NaHfZr2O6 (Cm)
functional: r2SCAN meta-GGA
computed VBM–CBM gap: 0.0 eV

NiGeP3 (Cc), (010) face, thickness t = 5.3 Å
functional: HSE06 hybrid DFT
computed VBM–CBM gap: 0.0 eV

Sn4PtS3Se7 (Cm), two-dimensional crystal, 1L nanosheet
functional: HSE06 hybrid DFT
computed VBM–CBM gap: 1.7 eV

ZrTaRu (I4mm), (110) surface, 11.3 Å film
functional: OFR2
computed VBM–CBM gap: 0.0 eV

LaZn5Ga2 (Immm), (100) face, thickness t = 10.1 Å
functional: HSE12s
computed VBM–CBM gap: 0.0 eV

HfZrO4 (I41/amd), (110) surface, 7.1 Å film
functional: N12
computed VBM–CBM gap: 3.2 eV

In3GaSe3S (Pmc21)
functional: r2SCAN-L
computed VBM–CBM gap: 1.0 eV

Zr4Zn2S (C2/m)
functional: HSEsol
computed VBM–CBM gap: 0.0 eV

AcOBr (P4/nmm)
functional: HSE06 hybrid DFT
computed VBM–CBM gap: 5.5 eV

IrAsTe, (010) surface slab, about 12 Å thick, with selenium in place of the outermost tellurium
functional: HSE06 hybrid DFT
computed VBM–CBM gap: 1.4 eV

Pt4NiCu5 (C2/m)
functional: PBEsol+DMFT
computed VBM–CBM gap: 0.0 eV

CoCr2Se4 (C2/m), (110) face, thickness t = 10.2 Å
functional: r2SCAN+rVV10
computed VBM–CBM gap: 0.0 eV

CoS2O6F2 (P-3), sheet, 1 layer
functional: SOGGA
computed VBM–CBM gap: 0.4 eV

Ba2GeO2Te2 (P2_1/m), (010) face, thickness t = 9.6 Å
functional: HSE06 hybrid DFT
computed VBM–CBM gap: 2.1 eV

HfZrAg (I4mm), (110) face, thickness t = 11.3 Å
functional: HSE06 hybrid DFT
computed VBM–CBM gap: 0.0 eV

CsRbAu2O2 (Immm)
functional: optB88-vdW
computed VBM–CBM gap: 1.6 eV